Calculated properties

With RPBE//rev-vdW-DF2, we obtain for Br adatom overlayer on Si-terminated MoSi2(112) (tetragonal phase) (lateral cell area: 1.24 nm²) (remark: not checked against measurements) an integral formation energy per adsorbate at 0.8 nm⁻², referred to gaseous Br2 of -1.78 eV, an integral formation energy per adsorbate at 3.2 nm⁻², referred to gaseous Br2 of -1.68 eV and an integral formation energy per adsorbate at 4.8 nm⁻², referred to gaseous Br2 of -1.60 eV.

Calculations on an adlayer of atomic N on Co/Si-terminated CoSi2(110) (1.21 nm² cell) with optB88-vdW//rev-vdW-DF2 (remark: not checked against measurements; the surface itself rearranges) yield an integral formation energy per adsorbate at 4.9 nm⁻², referred to gaseous N2 of -0.60 eV and an integral formation energy per adsorbate at 15.7 nm⁻², referred to gaseous N2 of -0.53 eV.

With rev-vdW-DF2, we obtain for an adsorbate layer of CH3O on Al3Ti(110) with Al termination (lateral cell area: 1.4 nm²) (remark: not checked against measurements; the surface itself rearranges; at best metastable in rev-vdW-DF2) a coverage-dependent average formation energy per adsorbate, θ = 10.7 nm⁻², relative to CH4, H2O and H2 in the gas phase of -0.09 eV.

With RPBE//rev-vdW-DF2, we obtain for the NH2 adsorbate layer on the mixed Si–Ti termination of C54 TiSi2(131) (axis convention a < b < c) (lateral cell area: 1.11 nm²) (remark: not checked against measurements; the surface itself rearranges; at best metastable in rev-vdW-DF2) an E_f per adsorbate at 14.5 nm⁻² (average, referenced to NH3(g) and H2(g)) of 0.36 eV.